DFT results

uncharged 180° domain wall in an SnS-type monolayer of Sn2SSe (Sn and S above, Sn and Se below), started on a row with a lower metal, two walls per 6 cells; GGA-PBEsol (remark: not checked against measurements; the wall may be at a saddle, and functionals differ widely); σ_DW (negative if stripe domains are more stable): 9.08 meV/Å; ratio of the peak polar displacement between domain walls to that of the monodomain layer: 0.68
electrically neutral 180° domain boundary in monolayer SnGeTe2 (SnS type) whose upper half holds Ge and Te and lower half Sn and Te, 10-cell periodic supercell containing two walls, started on an upper-metal row; GGA-PBEsol (remark: not checked against measurements; the wall may be at a saddle, and functionals differ widely); σ_DW (negative if stripe domains are more stable): 20.08 meV/Å; maximum-slope wall width between rows: 10.0 angstrom; ratio of the peak polar displacement between domain walls to that of the monodomain layer: 0.94